Computed values

We ran r²SCAN+rVV10 on r²SCAN geometries on an extra Al atom in amorphous Si4O5N2 (charge +3, Fermi level at mid-gap, mean over cells' lowest sites) (remark: not checked against measurements; a learned potential made the glass) and found that its formation energy in the Al-rich limit (bulk Al reference) is 4.26 eV and its E_sol (ref. free Al atom) is 0.52 eV.